theta-alumina, Hf at the Al position adjacent to N at the O position, charge -1, spin 1/2, on the Al site with 6 O at a mean 1.93 Å and the O site with 4 Al at a mean 1.93 Å, about Cs symmetry, nucleus: O with 3 Al at 1.78 to 1.83 Å, 3.2 Å from the atom with the most spin by PBEsol on HSE06 geometries -> isotropic ¹⁷O hyperfine coupling a -109 MHz, axial ¹⁷O hyperfine coupling b (A∥ = a + 2b) -8.78 MHz, quadrupole coupling eQVzz/h of ¹⁷O 3.13 MHz, net spin on the atom (in its Voronoi cell) 0.077 electrons
monoclinic HfO2 in P21/c, In on Hf's site next to Si on Hf's site, charge 0, spin 1/2, about C1 symmetry, nucleus: O with 1 Si at 1.83 Å and 2 Hf at 2.11 Å, 2.48 Å from the atom with the most spin by DD-PBE0 on HSE06 geometries (remark: a lower, rearranged state exists) -> isotropic ¹⁷O hyperfine coupling a -2.70 MHz, axial ¹⁷O hyperfine coupling b (A∥ = a + 2b) -3.26 MHz, quadrupole coupling eQVzz/h of ¹⁷O -2.86 MHz, net spin on the atom (in its Voronoi cell) 0.017 electrons